Relaxed structures from a DFT study of the aqueous equilibrium [MoO(OH)3(H2O)] + H4SiO4 ⇌ [MoO(H3SiO4)(OH)2(H2O)2]; ligand, in any protonation state: silicate

They can include metastable forms and fragments. Learned potentials proposed many of the starting structures.

A dissolved species (9 H, 1 Mo, 9 O and 1 Si atoms, doublet), relaxed in B3LYP-D4 in a continuum of water:
20
pbc="F F F"
Mo -0.515 -1.417 -0.741
O -1.131 0.481 -0.637
Si -0.876 1.798 0.238
O -0.867 1.268 1.817
O -2.091 2.859 -0.032
O 0.538 2.565 -0.089
O 0.811 -2.819 -0.463
O 0.158 -1.037 -2.517
O -1.961 -2.245 -0.998
O -0.521 -1.328 1.415
O 1.638 -0.051 -0.141
H -0.468 1.816 2.511
H -2.052 3.739 0.373
H 1.283 1.932 -0.116
H 1.431 -3.023 -1.181
H 0.691 -1.733 -2.937
H -0.605 -0.41 1.796
H 0.192 -1.791 1.887
H 2.284 -0.212 -0.847
H 2.06 -0.394 0.663

A dissolved species (7 H, 1 Mo, 8 O and 1 Si atoms, doublet), relaxed in B3LYP-D4 in a continuum of water:
17
pbc="F F F"
Mo 1.287 -0.608 -0.969
O -0.282 0.532 -0.652
Si -1.625 0.811 0.18
O -1.638 2.223 1.008
O -2.876 0.885 -0.869
O -1.745 -0.47 1.224
O 1.064 -1.68 -2.249
O 2.924 -0.983 -0.007
O 0.48 -1.764 0.662
O 2.087 0.964 -1.768
H -3.734 1.212 -0.557
H -1.024 2.338 1.75
H -2.397 -0.487 1.941
H 1.088 -2.023 1.376
H 3.711 -0.456 -0.223
H -0.368 -1.435 1.069
H 3.048 0.942 -1.914

A dissolved species (7 H, 1 Mo, 8 O and 1 Si atoms, doublet), relaxed in B3LYP-D4 in a continuum of water:
17
pbc="F F F"
Mo 1.35 -0.601 -0.938
O -0.216 0.568 -0.715
Si -1.58 0.919 0.05
O -1.581 2.354 0.838
O -2.784 1.002 -1.052
O -1.783 -0.328 1.124
O 1.142 -1.666 -2.225
O 3.033 -0.936 -0.026
O 0.433 -1.674 0.681
O 2.231 0.95 -1.691
H -3.634 1.388 -0.793
H -0.99 2.472 1.598
H -2.429 -0.281 1.845
H 0.952 -2.027 1.423
H 3.08 -1.714 0.555
H -0.425 -1.313 1.037
H 3.201 0.887 -1.71

A dissolved species (7 H, 1 Mo, 8 O and 1 Si atoms, doublet), relaxed in B3LYP-D4 in a continuum of water:
17
pbc="F F F"
Mo 1.324 -0.517 -1.006
O -0.076 0.771 -0.504
Si -1.466 1.068 0.239
O -2.578 1.474 -0.887
O -1.831 -0.351 1.013
O -1.422 2.306 1.311
O 1.003 -1.241 -2.492
O 2.929 -1.253 -0.199
O 0.243 -1.809 0.329
O 2.41 1.032 -1.42
H -2.557 -0.419 1.651
H -3.435 1.827 -0.603
H -0.882 2.214 2.11
H 0.694 -2.37 0.982
H 2.868 -2.137 0.2
H -0.587 -1.442 0.742
H 3.363 0.847 -1.466

A dissolved species with 12 outer waters (33 H, 1 Mo, 21 O and 1 Si atoms, doublet), relaxed in B3LYP-D4 in a continuum of water:
56
pbc="F F F"
Mo -0.151 -1.26 0.287
O -1.084 0.46 0.495
Si -1.109 1.771 1.422
O -0.909 1.312 3.005
O -2.599 2.425 1.246
O 0.051 2.859 1.029
O 1.357 -2.573 0.471
O 0.618 -0.519 -1.339
O -1.371 -2.292 -0.243
O -0.519 -1.46 2.411
O 1.596 0.043 1.377
H -0.11 1.613 3.463
H -2.774 3.358 1.56
H 0.652 2.607 0.265
H 2.183 -2.317 0.03
H 1.417 -0.955 -1.725
H -0.659 -0.594 2.857
H 0.207 -1.956 2.894
H 2.395 0.135 0.795
H 1.91 -0.424 2.165
O 1.513 2.074 -1.053
H 1.112 1.185 -1.216
H 2.421 1.841 -0.784
O -2.971 4.953 2.004
H -3.117 5.042 2.958
H -2.051 5.287 1.847
O -2.973 -1.632 -3.326
H -2.354 -0.869 -3.278
H -3.562 -1.48 -2.555
O 3.298 -4.172 -2.265
H 2.522 -4.525 -1.758
H 4.077 -4.459 -1.765
O 1.534 -2.944 3.138
H 2.29 -2.48 3.529
H 1.676 -2.906 2.156
O 3.012 -1.479 -2.291
H 3.15 -2.465 -2.281
H 3.229 -1.191 -3.19
O -0.388 5.546 1.35
H 0.182 5.873 2.062
H -0.14 4.597 1.234
O 3.691 0.319 -0.324
H 3.573 -0.368 -1.024
H 4.594 0.213 0.009
O -4.471 -0.862 -1.043
H -5.432 -0.823 -1.155
H -4.171 0.077 -1.097
O -3.437 1.692 -1.28
H -3.209 2.044 -0.388
H -4.009 2.359 -1.689
O 1.059 -4.905 -0.862
H 1.082 -4.084 -0.304
H 1.176 -5.638 -0.24
O -1.36 0.637 -2.923
H -1.996 1.054 -2.302
H -0.65 0.257 -2.358

A dissolved species with 12 outer waters (33 H, 1 Mo, 21 O and 1 Si atoms, doublet), relaxed in B3LYP-D4 in a continuum of water:
56
pbc="F F F"
Mo -0.779 -1.305 -0.83
O -1.784 0.373 -0.472
Si -1.58 1.681 0.441
O -1.257 1.155 1.971
O -2.928 2.606 0.395
O -0.329 2.616 -0.103
O 0.881 -2.4 -0.913
O -0.493 -0.717 -2.655
O -1.987 -2.471 -0.958
O -0.533 -1.331 1.304
O 1.131 0.391 -0.498
H -0.514 1.575 2.501
H -2.861 3.486 0.859
H 0.422 2.037 -0.383
H 1.59 -2.066 -1.5
H -0.965 0.115 -2.916
H -0.766 -0.469 1.746
H 0.365 -1.643 1.623
H 1.798 0.114 -1.167
H 1.609 0.354 0.365
O -1.664 -3.737 2.523
H -1.462 -2.88 2.106
H -0.811 -4.218 2.475
O 1.863 -2.367 1.652
H 1.724 -2.456 0.676
H 1.666 -3.264 2.007
O 0.89 -4.898 2.155
H 0.847 -5.098 1.183
H 1.278 -5.677 2.578
O -1.637 1.614 -3.562
H -0.954 2.294 -3.461
H -2.421 1.973 -3.078
O -2.472 4.901 1.737
H -1.488 4.92 1.798
H -2.709 5.704 1.247
O -3.854 2.581 -2.23
H -3.604 2.684 -1.283
H -4.096 3.472 -2.526
O 2.817 -0.852 -2.299
H 2.472 -0.94 -3.222
H 3.781 -0.93 -2.35
O 1.338 -1.234 -4.532
H 0.596 -1.058 -3.89
H 1.282 -0.521 -5.187
O 2.457 0.32 1.92
H 2.38 -0.653 2.035
H 3.406 0.499 1.843
O 0.314 4.505 1.773
H 0.22 3.918 0.985
H 0.918 5.215 1.506
O 0.812 2.158 3.269
H 0.869 3.034 2.833
H 1.486 1.588 2.837
O 0.641 -5.069 -0.544
H 1.345 -5.52 -1.032
H 0.753 -4.105 -0.752

A dissolved species with 12 outer waters (31 H, 1 Mo, 20 O and 1 Si atoms, doublet), relaxed in B3LYP-D4 in a continuum of water:
53
pbc="F F F"
Mo 1.037 -1.334 -1.094
O -0.468 -0.094 -0.715
Si -1.919 0.041 -0.052
O -2.002 1.306 0.989
O -3.032 0.244 -1.227
O -2.222 -1.374 0.766
O 0.523 -2.077 -2.516
O 2.744 -2.253 -0.722
O 0.091 -2.701 0.253
O 2.001 0.253 -1.712
H -3.996 0.026 -1.058
H -1.129 1.607 1.365
H -2.652 -1.347 1.634
H 0.567 -3.078 1.063
H 3.532 -1.799 -1.083
H -0.791 -2.375 0.564
H 2.971 0.139 -1.821
O -1.996 0.303 -3.785
H -2.603 0.809 -4.346
H -2.421 0.293 -2.896
O 4.707 -0.339 -1.45
H 5.493 -0.048 -1.936
H 4.727 0.116 -0.574
O 4.162 0.811 0.962
H 4.685 0.743 1.774
H 3.341 0.29 1.125
O 1.264 -3.689 2.371
H 2.22 -3.439 2.258
H 0.968 -3.235 3.175
O -5.576 -0.268 -0.772
H -5.697 -1.11 -0.306
H -5.861 0.433 -0.127
O -3.924 3.233 0.721
H -3.193 2.58 0.847
H -3.803 3.891 1.423
O 3.757 -2.987 1.65
H 4.097 -2.179 2.064
H 3.398 -2.692 0.768
O -6.23 1.787 0.878
H -6.361 1.524 1.801
H -5.405 2.339 0.88
O 1.694 -0.462 1.156
H 1.661 -1.153 1.836
H 1.165 0.295 1.506
O 2.139 2.553 -0.202
H 2.966 2.299 0.25
H 1.976 1.775 -0.791
O 0.457 1.895 1.795
H 1.036 2.278 1.078
H 0.674 2.373 2.61
O 0.525 1.573 -3.688
H 1.051 1.106 -3.003
H -0.348 1.122 -3.69

A dissolved species with 12 outer waters (31 H, 1 Mo, 20 O and 1 Si atoms, doublet), relaxed in B3LYP-D4 in a continuum of water:
53
pbc="F F F"
Mo 0.766 -2.412 -0.92
O -0.942 -1.472 -0.745
Si -2.104 -1.044 0.287
O -1.692 0.309 1.143
O -3.495 -0.704 -0.48
O -2.282 -2.321 1.312
O 0.697 -3.796 -1.883
O 2.475 -2.199 -0.042
O 0.217 -3.263 0.986
O 1.21 -0.981 -2.162
H -3.905 0.197 -0.379
H -0.836 0.301 1.663
H -2.874 -2.179 2.101
H 0.792 -2.939 1.745
H 3.08 -1.459 -0.291
H -0.725 -3.096 1.251
H 2.152 -0.845 -2.434
O 1.922 -2.142 2.651
H 2.406 -2.093 1.795
H 1.479 -1.263 2.708
O 2.107 2.038 -3.847
H 2.382 2.941 -4.064
H 1.607 2.101 -2.998
O 2.258 1.621 0.759
H 1.698 1.712 -0.064
H 2.512 2.522 1.009
O 0.2 -0.048 -4.577
H 0.778 0.738 -4.595
H 0.441 -0.47 -3.721
O -1.72 2.519 -0.498
H -1.499 3.344 -0.038
H -1.662 1.815 0.19
O -3.9 1.056 2.646
H -3.772 1.713 3.346
H -3.014 0.924 2.238
O 0.612 0.321 2.473
H 0.537 0.819 3.301
H 1.236 0.844 1.902
O 0.785 1.642 -1.475
H 0.769 0.673 -1.673
H -0.134 1.917 -1.263
O -4.487 1.771 -0.075
H -4.467 1.707 0.903
H -3.659 2.244 -0.298
O -3.966 -1.674 3.324
H -4.027 -0.695 3.229
H -3.605 -1.819 4.212
O 4.147 -0.009 -0.349
H 4.976 -0.041 0.15
H 3.567 0.644 0.117
O 3.687 -0.161 -3.06
H 3.993 0.015 -2.143
H 3.278 0.678 -3.366
